First-principles data

1. the reaction Ru(cymene)(chd)* → Ru(cyclo[CH2CHCHCHCHCH])(cymene)* + H* on Ru(0001) precovered with 5.7 CO per nm², 1.59 nm² cell, chd: 1,3-cyclohexadiene, cymene: p-cymene: rev-vdW-DF2 C-H distance in the transition state (breaking bond) 1.66 Å, magnitude of the transition state's imaginary frequency (rigid slab) 622 cm-1, net Bader charge on the adsorbate in the transition state 0.47 e, zero-point correction to the forward barrier -0.14 eV